DFT results

According to GGA-PBE, wurtzite GaAs in P6_3mc, no. 186 (biaxially strained by +3% in the (0001) plane, cell otherwise fixed) has an avg. NN distance r_NN of 2.521 angstrom, a shortest Ga nearest-neighbour distance of 2.521 angstrom and a largest Ga–ligand distance in the first coordination shell of 2.544 angstrom.

At the GGA-PBEsol level, Cd4BeZnSe2Te4 in P3m1 (remark: doubtful: the gap is so narrow that the bands may be inverted) shows a hole eff. mass (directional harmonic avg.) of 0.178 m0.

At the GGA-PBEsol level, tetragonal LiCaSb in P4/nmm, no. 129 (ε_biax = +1% in the (001) plane) shows an elastic strain energy of 0.975 meV per atom and a half-trace of the in-plane stress tensor (compression negative) of 0.715 GPa.

According to GGA-PBE, trigonal Cd2SSe in P3m1, no. 156 (+1.5% [0001] uniaxial strain, lateral dimensions fixed) (remark: without LO-TO splitting) has a highest phonon wavenumber at q = 0 (without LO–TO splitting) of 241 cm⁻¹.

According to BLYP, trigonal Na2PdC2 in P-3m1, no. 164 has a volume per atom of 19.2 Å3/atom.

At the PBE+D3(BJ) level, ZnSiN2 in R3m shows a length of lattice vector a of 3.060 angstrom, a cell length c of 15.56 angstrom, a crystal density of 4.797 g/cm^3, an avg. NN distance r_NN of 1.779 angstrom, a shortest Si nearest-neighbour distance of 1.650 angstrom and a largest Si–ligand distance in the first coordination shell of 1.650 angstrom.

According to GGA-PBE, orthorhombic Al4PAs3 in Pmm2, no. 25 has a volume per atom of 22.9 Å3/atom.

At the PET-OMAD-S (machine-learned potential) level, rhombohedral Hf3Ti2N5 in R-3m, no. 166 shows a volume per atom of 10.6 Å3/atom.

At the HSE06@PBE level, GeSi2N4 in Imma (+1.12% shear strain between [010] and [001]) shows a calculated energy band gap of 3.15 eV.

According to GGA-PBEsol, tetragonal InGa2ScN4 in P-42m, no. 111 (uniaxial strain ε = +2% along [100]) has a volume per atom of 13.1 Å3/atom.

At the LDA level, monoclinic SnGe3TeSe3 in Pm, no. 6 (ε_biax = +2.4% in the (001) plane) shows a CBM effective mass of 0.23 m0.

According to GGA-PBEsol, trigonal MgZnO2 in P3m1, no. 156 (ordered P3m1 structure with 17% unlike-atom pairs) has a volume per atom of 11.9 Å3/atom.